Simulation summary

At the GGA-PBE level, AgInY [I4mm, #107] shows a lowest optical phonon frequency at Γ (imaginary shown as negative) of 97.73 cm^-1.